Crystal, System, Theory, Remark, ¹⁷O quadrupolar coupling constant C_Q [MHz]
non-crystalline Ga-Zn oxide of metal composition Ga:Zn = 5:1, "O atom (bonded to 2 Ga and 2 Zn; 3.38 Å from the defect) at interstitial H (charge +1; as a hydroxyl; nearest metals Ga at 2.4 Å, Ga at 2.4 Å, Ga at 2.6 Å, Zn at 2.7 Å and Zn at 3.1 Å)", LAK on r2SCAN geometries, such values missed their lab check; a learned potential made the glass, 2.84